Simulation summary

crystal & space group & case & functional & E$_f$ [eV atom⁻¹] & experiment \\
\hline
ISbSe$_5$Zr$_2$ & C2/m & no spin & r2SCAN+rVV10 & -1.14 & - \\
manganese(II) fluoride & P4$_2$/nmc & - & r2SCAN+U & -2.93 & MnF2 (P42/mnm): formation enthalpy = -189 kcal/mol (single crystal, 298 K) \\
manganese nickel germanide (Mn$_2$NiGe$_2$) & Pmma & - & r²SCAN & -0.22 & - \\
AuBi$_2$BrO$_4$ & P4/mbm & - & r2SCAN+rVV10 & -0.94 & - \\
magnesium hexafluorosilicate & P4$_2$nm & - & r²SCAN & -3.57 & - \\
magnesium bromate & P2$_1$/c & - & r²SCAN & -0.49 & - \\
thallium gold sulfide (TlAu$_3$S$_2$) & R$\bar{3}$m & - & r2SCAN+rVV10 & -0.17 & - \\
NaNbB4 & Cmmm & - & PBE & 0.03 & - \\
calcium lead titanium oxide (CaPbTi$_2$O$_6$) & P4mm & - & r²SCAN & -2.96 & - \\
MgO$_6$PbTe$_2$ & P3m1 & - & r²SCAN & -1.47 & - \\
Br$_2$Cl$_2$O$_4$Si$_3$ & I$\bar{4}$ & - & r²SCAN & -2.17 & - \\
ordered AsSe$_{0.5}$S$_{0.5}$ & P2$_1$ & - & r2SCAN+rVV10 & -0.12 & - \\